## CuGaSTe in I2_12_12_1, #24
r2SCAN meta-GGA results
mh* (harmonic average over directions): 0.240 m_0

## TaBiO5 in C2/c, #15
r2SCAN+D3(BJ) results
mh* (harmonic average over directions): 2.459 m_0

## AgAl3As2Se2 in P-4m2
v2-sregTM results
mh* (harmonic average over directions): 0.419 m_0

## Cd2La2CuAgP4 in Cm
WC results
remark: doubtful: the gap is so narrow that the bands may be inverted
mh* (harmonic average over directions): 0.269 m_0

## Ga2SSe2 in Imm2, #44
DFT (PBEsol) results
remark: doubtful
mh* (harmonic average over directions): 1.014 m_0

## NiCr2SnO6 in R3, #146
HISS results
mh* (harmonic average over directions): 3.028 m_0
maximum local spin moment: 2.640 μB

## K5AgO2Po in P4/mmm, #123
LMBJ results
remark: doubtful
mh* (harmonic average over directions): 2.721 m_0

## Be3CdSe2Te2 in C2
WC results
mh* (harmonic average over directions): 0.323 m_0

## KGa2F7 in Cmmm, #65
MS-PBEl results
remark: doubtful
mh* (harmonic average over directions): 3.909 m_0

## K2YO6I in Fm-3m, #225
TASK results
remark: doubtful
mh* (harmonic average over directions): 1.945 m_0

## RaSrBr4 in R-3m, #166
r2SCAN+rVV10 results
mh* (harmonic average over directions): 1.104 m_0

## Al2Sn4O11 in P-1, #2
SCAN+rVV10 results
remark: doubtful
mh* (harmonic average over directions): 3.904 m_0